When In4Al3P6Sb [R3m, No. 160] is calculated with DFT (r2SCAN), the conduction-band effective mass is 0.13 m_e.
When Li2TlAsS4 [I-42m, No. 121] (under biaxial strain of +1.5% in the (100) plane) is calculated with DFT (r2SCAN) (remark: doubtful: two programs disagree under PBEsol), the conduction-band effective mass is 0.89 m_e.
When Be2Cd3SSe4 [I-4m2, No. 119] (+3% biaxial strain parallel to (001), zero out-of-plane strain) is calculated with mBJ, the conduction-band effective mass is 0.22 m_e.
We ran r2SCAN+rVV10 on Pb2Sc2O5 [P4/mmm, No. 123] (in the Ba2Sc2O5 lattice) and found that its conduction-band effective mass is 0.28 m_e.
When Sb2Se2S [R3m] is calculated with TASK, the conduction-band effective mass is 0.26 m_e.
We ran hybrid DFT (HSE06) on Cs2NiCl5 [P4/mmm, No. 123] (remark: doubtful) and found that its conduction-band effective mass is 4.06 m_e.
We ran r2SCAN+D3(BJ) on C9H7N3OS [P-1, No. 2] (remark: doubtful) and found that its conduction-band effective mass is 6.40 m_e.
We ran DFT (r2SCAN) on KTiSe2 [C2/c] (remark: doubtful) and found that its conduction-band effective mass is 1.95 m_e.
We ran DFT-PBEsol on BePbHgSe3 [Cm, No. 8] and found that its conduction-band effective mass is 0.33 m_e.
When NaCaSb [F-43m, No. 216] is calculated with DFT (LDA), the conduction-band effective mass is 0.56 m_e.
We ran hybrid DFT (HSE06) on Na2InGaSe4 [I-4] and found that its conduction-band effective mass is 0.23 m_e.
We ran DFT-PBEsol on Ga2Al5As7 [R3m, No. 160] and found that its conduction-band effective mass is 0.08 m_e.
We ran DFT (LDA) on C6H12N2S4 [P-1, No. 2] (P = 1 GPa) (remark: doubtful) and found that its conduction-band effective mass is 0.55 m_e.
We ran r2SCAN+D3(BJ) on silicon tetrahydride (SiH4) [I-43m, No. 217] (-2.4% biaxial strain parallel to (111), zero out-of-plane strain) (remark: doubtful) and found that its conduction-band effective mass is 0.81 m_e.
When C7H7BrO4 [P-1, No. 2] is calculated with r2SCAN+D3(BJ) (remark: doubtful), the conduction-band effective mass is 8.23 m_e.
We ran rev-vdW-DF2 on AgC4N3 [Ima2] (at 6 GPa) (remark: doubtful) and found that its conduction-band effective mass is 2.40 m_e.
We ran hybrid DFT (HSE06) on Ca6HfS8 [Fm-3m, No. 225] (uniaxial [111] strain of -3%) and found that its conduction-band effective mass is 0.54 m_e.
When Pb2Cd4Se3Te3 [Cm, No. 8] (P = 1.5 GPa) is calculated with DFT (r2SCAN), the conduction-band effective mass is 0.41 m_e.
We ran hybrid DFT (HSE06) on Ga2SeTe2 [Imm2] (+1.5% uniaxial strain along [100]) and found that its conduction-band effective mass is 0.16 m_e.
When MgZn5S4Se2 [P3m1, No. 156] (P = 3 GPa) is calculated with r2SCAN+D4, the conduction-band effective mass is 0.19 m_e.
When Pb4SnSTe4 [R-3m, No. 166] is calculated with DFT (r2SCAN) (remark: doubtful), the conduction-band effective mass is 0.15 m_e.
When BeCdHgSe3 [P3m1] (-0.5% biaxial strain in the (0001) plane) is calculated with DFT-PBEsol (remark: doubtful: the gap is so narrow that the bands may be inverted), the conduction-band effective mass is 0.04 m_e.
We ran r2SCAN+D3(BJ) on Cd2Zn3Se5 [I-4m2, No. 119] (under biaxial strain of +1.2% in the (001) plane) and found that its conduction-band effective mass is 0.11 m_e.
We ran r2SCAN+D4+SOC on C2N2O6S2 [C2/c] (at 6 GPa) and found that its conduction-band effective mass is 2.74 m_e.